Simulation summary

PtN2 [Pa-3], Zr substituting for Pt, 1 in 8 / PET-OMat-S+D3(BJ) (machine-learned potential) / ΔE_sub: -2.33 eV
Ca3MgMo4O16 [C2] / GGA-PBEsol / formation energy from the elements: -2.52 eV/atom
AsMnRb [P4/nmm], neutral arsenic-on-manganese antisite, 24-site supercell / GGA-PBEsol / DOS near EF (about ±0.4 eV): 0.465 states/eV per atom / spin polarization near EF: -13.56 % / net spin magnetic moment per cell: 5.575 μB / maximum spin magnetic moment on a single atom: 3.397 μB
Ru6V5Zn(010) slab [Cmmm], slab thickness = 12.6 Å / r²SCAN / DOS near EF (about ±0.2 eV): 0.814 states/eV per atom